DFT results

formula & space group & functional & result \\
\hline
Cs3KTh2Te6 & C2/m & r2SCAN+rVV10 & calculated lowest direct bandgap including spin-orbit interaction 1.33 eV \\
orthorhombic YSc₂Ag & Pnma & r2SCAN & width of the hyperbolic region 0.00 eV; average interband ε₂ between 800 and 2500 nm 37 \\